Calculated properties

## Sr-doped antipolar orthorhombic Pbca HfO2 with 3.12% Sr on the cation sites and 1.56% charge-compensating O vacancies on the O sites, coherent with the (111) plane of the polar phase at -2% biaxial strain, in its own most stable orientation, one SQS supercell (Hf31SrO63)
r²SCAN+rVV10 results
remark: not checked against measurements
min(apc, bpc, cpc): 4.969 Å
bpc (apc ≤ bpc ≤ cpc): 5.040 Å
long-axis lattice parameter of the pseudocubic cell: 5.196 Å

## monoclinic (P21/c) HfO2 with Lu on 12.5% of the cation sites and Nb on 12.5% of the cation sites, stress-free, one quasi-random Hf24Lu4Nb4O64 cell
DFT-PBEsol results
remark: not checked against measurements
min(apc, bpc, cpc): 5.103 Å
bpc (apc ≤ bpc ≤ cpc): 5.184 Å
long-axis lattice parameter of the pseudocubic cell: 5.275 Å

## tetragonal (P42/nmc) ZrO2 co-doped with 3.12 at.% Sr and 6.25 at.% Ta (cation basis), fully relaxed, single Zr29Ta2SrO64 SQS
r²SCAN+rVV10 results
remark: not checked against measurements
min(apc, bpc, cpc): 5.088 Å
bpc (apc ≤ bpc ≤ cpc): 5.102 Å
long-axis lattice parameter of the pseudocubic cell: 5.210 Å

## (Mg, Mo) co-doped monoclinic ZrO2 (P21/c) with 3.12% Mg and 3.12% Mo on the cation sites, fully relaxed, single Zr30MgMoO64 SQS
DFT (LDA) results
remark: not checked against measurements
min(apc, bpc, cpc): 5.075 Å
bpc (apc ≤ bpc ≤ cpc): 5.168 Å
long-axis lattice parameter of the pseudocubic cell: 5.230 Å

## Mg-doped antipolar orthorhombic Pbca HfO2 with 3.12% Mg on the cation sites and 1.56% charge-compensating O vacancies on the O sites, coherent with the (001) plane of the polar phase at -3% biaxial strain, in its own most stable orientation, one SQS supercell (Hf31MgO63)
DFT (LDA) results
remark: not checked against measurements
min(apc, bpc, cpc): 4.826 Å
bpc (apc ≤ bpc ≤ cpc): 5.019 Å
long-axis lattice parameter of the pseudocubic cell: 5.219 Å

## P21/c Hf0.5Zr0.5O2 with 12.5% of the cations replaced by La, charge-balanced by O vacancies at 3.12% site concentration, fully relaxed, single Hf14Zr14La4O62 SQS
r²SCAN+rVV10 results
remark: not checked against measurements
min(apc, bpc, cpc): 5.193 Å
bpc (apc ≤ bpc ≤ cpc): 5.253 Å
long-axis lattice parameter of the pseudocubic cell: 5.338 Å

## polar Pca2₁ phase of ZrO2 with 6.25 cat.% Y and compensating vacancies on 1.56% of O sites, coherent with the (001) plane of the polar phase at -3% biaxial strain, in its own most stable orientation, one SQS supercell (Zr30Y2O63)
r²SCAN+rVV10 results
remark: not checked against measurements
min(apc, bpc, cpc): 4.924 Å
bpc (apc ≤ bpc ≤ cpc): 5.122 Å
long-axis lattice parameter of the pseudocubic cell: 5.343 Å

## t-Hf0.5Zr0.5O2:La (P42/nmc) with 6.25% La on the cation sublattice and 1.56% charge-compensating V_O on the O sublattice, coherent with the (111) plane of the polar phase at +3% biaxial strain, in its own most stable orientation, one SQS supercell (Hf15Zr15La2O63)
DFT-PBEsol results
remark: not checked against measurements; the tetragonal cell is distorted, and is tetragonal only on average
min(apc, bpc, cpc): 5.167 Å
bpc (apc ≤ bpc ≤ cpc): 5.176 Å
long-axis lattice parameter of the pseudocubic cell: 5.219 Å

## Sn-doped monoclinic HfO2 (P21/c) with 12.5% of cation sites substituted, fully relaxed, single Hf28Sn4O64 SQS
DFT-r2SCAN results
remark: not checked against measurements
min(apc, bpc, cpc): 5.116 Å
bpc (apc ≤ bpc ≤ cpc): 5.161 Å
long-axis lattice parameter of the pseudocubic cell: 5.316 Å

## tetragonal Hf0.5Zr0.5O2 in P42/nmc with Y at 3.12% and Ga at 3.12% of the cation sites and O vacancies at 1.56% of the O sites for charge neutrality, fully relaxed, single Hf15Zr15YGaO63 SQS
DFT-HSE06 results
remark: not checked against measurements; the tetragonal cell is distorted, and is tetragonal only on average
min(apc, bpc, cpc): 5.076 Å
bpc (apc ≤ bpc ≤ cpc): 5.087 Å
long-axis lattice parameter of the pseudocubic cell: 5.193 Å

## non-polar orthorhombic (Pbcn) HfO2 with Ce on 6.25% of the cation sites, clamped to the polar phase's (001) plane at -2% biaxial strain, in its own lowest orientation, one quasi-random Hf30Ce2O64 cell
r²SCAN+rVV10 results
remark: not checked against measurements
min(apc, bpc, cpc): 4.945 Å
bpc (apc ≤ bpc ≤ cpc): 5.147 Å
long-axis lattice parameter of the pseudocubic cell: 5.721 Å

## P21/c HfO2 with 18.8% of the cations replaced by Dy, charge-balanced by O vacancies at 4.69% site concentration, fully relaxed, single Hf26Dy6O61 SQS
DFT-PBEsol results
remark: not checked against measurements
min(apc, bpc, cpc): 5.175 Å
bpc (apc ≤ bpc ≤ cpc): 5.201 Å
long-axis lattice parameter of the pseudocubic cell: 5.314 Å

## polar orthorhombic (Pca21) HfO2 with Si on 6.25% of the cation sites, coherent with the (001) plane of the polar phase at -1% biaxial strain, in its own most stable orientation, one SQS supercell (Hf30Si2O64)
DFT (LDA) results
remark: not checked against measurements
min(apc, bpc, cpc): 4.899 Å
bpc (apc ≤ bpc ≤ cpc): 5.003 Å
long-axis lattice parameter of the pseudocubic cell: 5.155 Å

## P21/c Hf0.75Zr0.25O2, fully relaxed, single Hf24Zr8O64 SQS
DFT (LDA) results
min(apc, bpc, cpc): 5.057 Å
bpc (apc ≤ bpc ≤ cpc): 5.152 Å
long-axis lattice parameter of the pseudocubic cell: 5.221 Å

## polar orthorhombic Hf0.5Zr0.5O2 (space group Pca2₁), coherent with the (001) plane of the polar phase at -3% biaxial strain, in its own most stable orientation, one SQS supercell (Hf16Zr16O64)
DFT-PBEsol results
remark: not checked against measurements
min(apc, bpc, cpc): 4.883 Å
bpc (apc ≤ bpc ≤ cpc): 5.085 Å
long-axis lattice parameter of the pseudocubic cell: 5.297 Å

## tetragonal (P42/nmc) Hf0.5Zr0.5O2 with Sr on 6.25% of the cation sites and compensating vacancies on 3.12% of the O sites, clamped to the polar phase's (111) plane at 0% biaxial strain, in its own lowest orientation, one quasi-random Hf15Zr15Sr2O62 cell
DFT (LDA) results
remark: not checked against measurements; the tetragonal cell is distorted, and is tetragonal only on average
min(apc, bpc, cpc): 5.079 Å
bpc (apc ≤ bpc ≤ cpc): 5.087 Å
long-axis lattice parameter of the pseudocubic cell: 5.098 Å

## antipolar orthorhombic (Pbca) ZrO2 with B on 12.5% of the cation sites and compensating vacancies on 3.12% of the O sites, stress-free, one quasi-random Zr28B4O62 cell
DFT-r2SCAN results
remark: not checked against measurements
min(apc, bpc, cpc): 5.053 Å
bpc (apc ≤ bpc ≤ cpc): 5.126 Å
long-axis lattice parameter of the pseudocubic cell: 5.235 Å

## monoclinic (P21/c) Hf0.5Zr0.5O2 where Sc occupies 6.25% of the cation sites and F occupies 3.12% of the anion sites, fully relaxed, single Hf15Zr15Sc2O62F2 SQS
r²SCAN+rVV10 results
remark: not checked against measurements
min(apc, bpc, cpc): 5.115 Å
bpc (apc ≤ bpc ≤ cpc): 5.197 Å
long-axis lattice parameter of the pseudocubic cell: 5.283 Å

## polar orthorhombic ZrO2 (space group Pca2₁), epitaxially strained to the (001) plane of the polar phase at +1% biaxial strain, in its own lowest-energy orientation
DFT (LDA) results
remark: not checked against measurements
min(apc, bpc, cpc): 4.983 Å
bpc (apc ≤ bpc ≤ cpc): 5.066 Å
long-axis lattice parameter of the pseudocubic cell: 5.266 Å

## antipolar orthorhombic (Pbca) HfO2 with Al on 12.5% of the cation sites and compensating vacancies on 3.12% of the O sites, with the dopants clustered on neighbouring sites, no external stress, supercell composition Hf28Al4O62
DFT-r2SCAN results
remark: not checked against measurements
min(apc, bpc, cpc): 4.964 Å
bpc (apc ≤ bpc ≤ cpc): 4.998 Å
long-axis lattice parameter of the pseudocubic cell: 5.196 Å

## Ge-doped monoclinic ZrO2 (P21/c) with 6.25% of cation sites substituted, coherent with the (001) plane of the polar phase at -1% biaxial strain, in its own most stable orientation, one SQS supercell (Zr30Ge2O64)
r²SCAN+rVV10 results
remark: not checked against measurements
min(apc, bpc, cpc): 4.992 Å
bpc (apc ≤ bpc ≤ cpc): 5.243 Å
long-axis lattice parameter of the pseudocubic cell: 5.313 Å

## monoclinic (P21/c) ZrO2 with Ce on 9.38% of the cation sites, stress-free, one quasi-random Zr29Ce3O64 cell
DFT-PBEsol results
min(apc, bpc, cpc): 5.176 Å
bpc (apc ≤ bpc ≤ cpc): 5.232 Å
long-axis lattice parameter of the pseudocubic cell: 5.340 Å

## Cd-doped antipolar orthorhombic Pbca Hf0.5Zr0.5O2 with 3.12% Cd on the cation sites and 1.56% charge-compensating O vacancies on the O sites, fully relaxed, single Zr16Hf15CdO63 SQS
r²SCAN+rVV10 results
remark: not checked against measurements
min(apc, bpc, cpc): 5.013 Å
bpc (apc ≤ bpc ≤ cpc): 5.086 Å
long-axis lattice parameter of the pseudocubic cell: 5.244 Å

## N-doped antipolar Pbca Hf0.5Zr0.5O2 (3.12% of anion sites) with charge-compensating vacancies on 1.56% of the O sites, fully relaxed, single Hf16Zr16O61N2 SQS
DFT (LDA) results
remark: not checked against measurements
min(apc, bpc, cpc): 4.975 Å
bpc (apc ≤ bpc ≤ cpc): 5.036 Å
long-axis lattice parameter of the pseudocubic cell: 5.190 Å